Calculated properties

vdW-DF predicts that the (10-11) NbTa6 surface (R-3, No. 148) (t_film = 8.2 Å) (remark: doubtful: it includes the strain energy of another functional's geometry) has a surface energy of 2.59 J/m².
DFT-HSE06 gives the (11-20) Ag3Mg4Ge surface (R-3m, No. 166) (t_film = 9.3 Å) (remark: doubtful: it includes the strain energy of another functional's geometry) a surface energy of 0.74 J/m².
SevenNet-0 (machine-learned potential) predicts that the (11-20) surface of Pt2NiSi4 (R-3m) (9.4 Å film) has a surface energy of 0.91 J/m².
SevenNet-l3i5 (machine-learned potential) predicts that the (100) surface of zinc metatitanate (ZnTiO3) (P-1, No. 2) (t_film = 9.9 Å) has a surface energy of 0.41 J/m².
SevenNet-l3i5 (machine-learned potential) predicts that the (100) La2GeS5 surface (Pbam, No. 55) (t_film = 7.7 Å) has a surface energy of 0.41 J/m².
DFT-PBEsol gives the (010) SnHfGe2O8 surface (Cmmm, No. 65) (t_film = 9.9 Å) a surface energy of 1.27 J/m².
rigid-ion Morse (force field) predicts that the (11-20) delafossite copper aluminum oxide surface (R-3m, No. 166) (t_film = 7.1 Å) has a surface energy of 1.53 J/m².
TM predicts that the (11-20) HgSnS2 surface (P-3m1, No. 164) (t_film = 9.1 Å) (remark: doubtful: it includes the strain energy of another functional's geometry) has a surface energy of 0.47 J/m².
DFT-HSE06 gives the (010) SnCoHf2 surface (P2_1/m, No. 11) (t_film = 5.4 Å) (remark: doubtful: it includes the strain energy of another functional's geometry) a surface energy of 1.78 J/m².
DFT-HSE06 gives the (10-10) In3Sb2 surface (P-3m1, No. 164) (t_film = 8.5 Å) (remark: doubtful: it includes the strain energy of another functional's geometry) a surface energy of 0.39 J/m².
r2SCAN+SOC predicts that the (100) GaCuSrSi2 surface (I-4m2, No. 119) (t_film = 4.3 Å) (remark: doubtful: it includes the strain energy of another functional's geometry) has a surface energy of 0.90 J/m².
DFT-PBEsol gives the (100) NbHf2TiO8 surface (Cmmm, No. 65) (t_film = 10.1 Å) a surface energy of 1.10 J/m².
DFT (LDA) gives the (110) BiSnInMg surface (P4mm, No. 99) (t_film = 12.2 Å) (remark: doubtful: it includes the strain energy of another functional's geometry) a surface energy of 0.51 J/m².
PET-MAD-S 1.6 (machine-learned potential) gives the (100) InSrP surface (Pnma, No. 62) (t_film = 14.8 Å) a surface energy of 0.92 J/m².
SCAN+rVV10 gives the (100) surface of MgPd8 (I4/mmm) (8.2 Å film) (remark: doubtful: it includes the strain energy of another functional's geometry) a surface energy of 2.13 J/m².
HSE03 predicts that the (100) surface of vanadium dioxide (VO2) (I4/m, No. 87) (t_film = 5.0 Å) (remark: doubtful: it includes the strain energy of another functional's geometry) has a surface energy of 0.51 J/m².
r2SCAN+D3(BJ)-ATM gives the (001) surface of Mg2CuAs2O8 (P-1) (18.6 Å film) (remark: doubtful: it includes the strain energy of another functional's geometry) a surface energy of 0.64 J/m².
DFT (LDA) gives the (001) surface of Ni8Al (I4/mmm) (3.5 Å film) (remark: doubtful: it includes the strain energy of another functional's geometry) a surface energy of 3.15 J/m².
vdW-DF-cx gives the (110) Al3Ni2Pd surface (P4/mmm, No. 123) (t_film = 10.3 Å) (remark: doubtful: it includes the strain energy of another functional's geometry) a surface energy of 1.79 J/m².
DFT-r2SCAN predicts that the (11-20) Ru3Cr surface (P-6m2, No. 187) (t_film = 6.7 Å) has a surface energy of 3.13 J/m².
DFT-PBEsol gives the (110) Cu4RuY5 surface (P4/mmm, No. 123) (t_film = 4.8 Å) a surface energy of 1.18 J/m².
DFT-PBEsol predicts that the (100) surface of CoNiSi4 (Pmmn) (3.8 Å film) has a surface energy of 1.74 J/m².
AM05 predicts that the (100) AlPdRhZr surface (I-4m2, No. 119) (t_film = 8.3 Å) (remark: doubtful: it includes the strain energy of another functional's geometry) has a surface energy of 2.01 J/m².
DFT-PBEsol predicts that the (110) B4CO4 surface (I-4, No. 82) (t_film = 4.0 Å) has a surface energy of 0.64 J/m².
HSE12s predicts that the (010) Cr3C surface (Pnma, No. 62) (t_film = 9.9 Å) (remark: doubtful: it includes the strain energy of another functional's geometry) has a surface energy of 3.69 J/m².
DFT-PBEsol predicts that the (11-20) InZnPS surface (R3m, No. 160) (t_film = 12.0 Å) has a surface energy of 0.52 J/m².
DFT-PBEsol gives the (110) surface of silver astatide (AgAt) (F-43m, No. 216) (t_film = 7.0 Å) a surface energy of 0.10 J/m².
DFT-PBEsol predicts that the (001) HgCs2F4 surface (I4/mmm, No. 139) (t_film = 14.2 Å) has a surface energy of 0.14 J/m².
DFT-PBEsol gives the (100) Sc2Y2CSb2 surface (I4/mmm, No. 139) (t_film = 4.4 Å) a surface energy of 1.24 J/m².
MACE-MPA-0 (machine-learned potential) gives the (010) PtCs4O4 surface (C2/m, No. 12) (t_film = 9.9 Å) a surface energy of 0.41 J/m².
DFT-HSE06 predicts that the (11-20) AlGa4P3As2 surface (R3m, No. 160) (t_film = 5.9 Å) has a surface energy of 0.84 J/m².
optPBE-vdW gives the (100) surface of actinium oxychloride (AcOCl) (P4/nmm, No. 129) (t_film = 8.4 Å) (remark: doubtful: it includes the strain energy of another functional's geometry) a surface energy of 0.82 J/m².